AM05 predicts that tetragonal Ni3P (uniaxial strain ∥ [001]: +2.4%) has a density of states within about 0.4 eV of the Fermi energy of 0.647 states/eV per atom.
LDA gives Sn1 Ti6 Zn1 [P4/mmm, #123] (uniaxial strain ∥ [001]: -1%) a density of states within about 0.4 eV of the Fermi energy of 1.363 states/eV per atom.
revTPSS gives Hf1 Mo3 Se2 Te6 [P3m1, #156] a density of states within about 0.4 eV of the Fermi energy of 0.259 states/eV per atom.
AM05 gives C1 Cr2 Pt1 W1 [P4/mmm, #123] ((001) biaxial strain, ε = +0.5%) a density of states within about 0.4 eV of the Fermi energy of 0.967 states/eV per atom and a largest atomic spin magnetic moment of 1.160 μ_B.
LDA predicts that In2 Ni5 [Cccm, #66] ((001) biaxial strain, ε = +3%) has a density of states within about 0.4 eV of the Fermi energy of 1.111 states/eV per atom.
HSE06 predicts that Fe3 Ni6 Pd1 Pt2 [Pmm2, #25] (at a pressure of 7.5 GPa) has a density of states within about 0.4 eV of the Fermi energy of 0.245 states/eV per atom, a spin polarization P close to the Fermi level of -20.77 % and a largest atomic spin magnetic moment of 3.616 μ_B.
r2SCAN gives Hf3Pd4Si4 [Immm] a density of states within about 0.4 eV of the Fermi energy of 0.301 states/eV per atom.
HSE12s gives Ir1 Mn3 Ni2 Si6 [C2/m, #12] a density of states within about 0.4 eV of the Fermi energy of 0.209 states/eV per atom.
r2SCAN gives Li2 O3 Re1 [R-3c, #167] (remark: not the ground state) a density of states within about 0.4 eV of the Fermi energy of 0.116 states/eV per atom, a spin polarization P close to the Fermi level of 15.62 % and a largest atomic spin magnetic moment of 2.515 μ_B.
r2SCAN predicts that Zr3TiSb2As2 [P-6m2] has a density of states within about 0.4 eV of the Fermi energy of 0.372 states/eV per atom.
r2SCAN predicts that Y2Mo2O7 pyrochlore ((001) biaxial strain, ε = -1%) has a density of states within about 0.4 eV of the Fermi energy of 0.219 states/eV per atom, a spin polarization P close to the Fermi level of 99.95 %, a largest atomic spin magnetic moment of 1.759 μ_B, an energy relative to the unstrained structure of 2.919 meV/atom and a half-trace of the in-plane stress tensor (compression negative) of -3.615 GPa.
MS-PBEl predicts that C4 Cr1 Mo1 Si2 [P3m1, #156] (using the NbMoSi2C4 cell parameters) has a density of states within about 0.4 eV of the Fermi energy of 0.254 states/eV per atom, a spin polarization P close to the Fermi level of 8.07 % and a largest atomic spin magnetic moment of 2.196 μ_B.